First-principles data

| compound | space group | functional | result |
|---|---|---|---|
| Ni7Cu3Te2 | P-4m2 | PBE | density 7.90 g/cm³; energy above competing phases 30 meV/atom; cohesive energy 4.10 eV/atom; states at Fermi level 1.04 per eV per atom |
| Li5PS | P4/mmm | r2SCAN+rVV10 | net moment 0.00 μB/atom |
| CsAgH2 | I-42d | DD-RSH-CAM with spin-orbit coupling | computed band gap 4.35 eV |
| copper mercury sulfide (Cu2HgS2) | C2 | r2SCAN | computed band gap 0.70 eV |